First-principles data

We ran B3LYP-D4/C-PCM with 12 explicit outer waters on aqueous [Cd(CH2N5)2(H2O)4] (octahedral, singlet, ligand bound by 2 ring N; ligand, in any protonation state: 5-aminotetrazolate) and found that its mean bond length from Cd to the ligand's ring N is 2.296 Å, its mean bond length from Cd to water is 2.398 Å, its number of hydrogen bonds donated to the outer waters is 6 and its number of hydrogen bonds accepted from the outer waters is 7.